Simulation summary

* monoclinic HfO2 (space group P21/c), Sr on Hf's site next to Ta on Hf's site, charge 0, spin 1/2, about C1 symmetry, nucleus: Ta with 7 O at 1.86 to 2.23 Å, part of the defect, 3.87 Å from the atom with the most spin: hybrid DFT (HSE06) (remark: transition-metal guests' couplings missed their lab check; the PAW potential made test molecules' isotropic parts too large; the isotropic part lacks core polarization; in a test radical the isotropic part was over 25% off the all-electron value) A_iso(¹⁸¹Ta) -0.35 MHz